Computed values

According to r²SCAN, Ag1 At4 Cs2 Fr1 (I-42m) has a D_calc of 5.81 g/cm³ and an energy above the lowest-energy combination of other phases of 44 meV atom⁻¹.
According to r²SCAN, Cu1 F8 K2 Mn1 (P4/m) has a formation energy per atom of -2.65 eV atom⁻¹.
According to r²SCAN+rVV10, B2 Eu1 F2 O3 (P6_3cm) has a volume per atom of 9.7 Å^3/atom.
At the r²SCAN level, B2 Mn1 O4 (I-4) shows a formation energy per atom of -2.39 eV atom⁻¹.
According to GGA-PBE, Mn2 Na1 Ni1 O6 (Cm) has a maximum local moment m_max of 2.31 μ_B and a μ_0M of 0.49 T.
According to HSE, Cs1 Cu1 Hg1 S2 (I-4m2) has a computed VBM–CBM gap of 1.64 eV.
According to r²SCAN, Nd3O4Cl (Pmma) has a formation energy per atom of -3.38 eV atom⁻¹.
At the r²SCAN+rVV10 level, Ta5S2 (I4/mmm) shows a D_calc of 13.54 g/cm³, an energy above the lowest-energy combination of other phases of 36 meV atom⁻¹, a cohesive energy of 7.44 eV atom⁻¹ and a total density of states (TDOS) at E_F of 0.40 per eV per atom.